At the r2SCAN ΔSCF level, the vacancy–O complex (V_S–O_S) in 2H-molybdenum(IV) sulfide (space group P63/mmc) (2H polytype, at the measured lattice, charge 0, atom: O with 3 Mo at 2.04 Å, part of the defect) (remark: such values missed their lab check) shows a core-level O 1s binding-energy shift (relative to O on S's site at charge 0) of 0.04 eV, an initial-state part of the O 1s shift (relative to O on S's site at charge 0) of 0.01 eV and a final-state (screening) part of the O 1s shift (relative to O on S's site at charge 0) of 0.03 eV.
At the r²SCAN level, an O atom (bonded to 3 Zn; to 1 Ga and 2 Zn without the defect; 2.63 Å from the defect) at an O vacancy (charge 0; the missing O was bonded to 2 Ga and 2 Zn; nearest metals Ga at 1.6 Å, Ga at 1.7 Å, Zn at 2.6 Å, Zn at 2.8 Å and Zn at 3.3 Å) in a-GaZnO (Ga:Zn = 1:2) (remark: such values missed their lab check; a learned potential made the glass; includes a lasting rearrangement of the glass) shows a quadrupole coupling C_Q of ¹⁷O of 5.24 MHz and a field-gradient asymmetry η of 0.68.